Within r2SCAN, an interstitial H atom adjacent to a F dopant on an O site in rhombohedral LaAlO₃ (charge state 0, C1 symmetry) is found to have a bond length r(H–Al) at the defect centre (80-site cell, one-point Brillouin-zone sampling) of 1.880 angstrom, a bond length r(F–Al) at the defect centre (80-site cell, one-point Brillouin-zone sampling) of 1.886 angstrom and a total spin magnetic moment of 0 μ_B.